DFT results

* hydrogen-terminated silicon (111) surface (one H per topmost atom) after uptake of 1.7 HCl per square nanometer, recoil ejection of H from the surface, 1.15 nm² slab at 0 K, outermost H with 1 bond to substrate Si, launched at 4.131 eV along the outward normal, single run: r2SCAN molecular dynamics peak restoring force on H 2.76 eV/Å, height of the H atom above its initial position when the force peaks 0.80 Å, outgoing angle θ_out measured from the normal as the H gets clear of the surface 45 deg, E_kin,∥(H) on clearing the surface 0.21 eV, Ek(slab) when the H gets clear of the surface 0.04 eV, maximum displacement magnitude among slab atoms when the H recoil has just cleared the surface 0.20 Å